We ran PBEsol on HSE06 geometries on Hf$_\text{Mg}$ in B1 magnesium oxide (charge 0, spin 1, about C2h symmetry, nucleus: Mg with 6 O at 2.07 to 2.11 Å, 3.05 Å from the atom with the most spin, mean of 2 alike) (remark: another electronic state than HSE06's; not a gapped ground state in this method; the isotropic part lacks core polarization) and found that its isotropic HFCC of magnesium-25 is -4.98 MHz and its axial component b of the ²⁵Mg hyperfine tensor (A$_{∥}$ = A$_{iso}$ + 2b) is -0.08 MHz.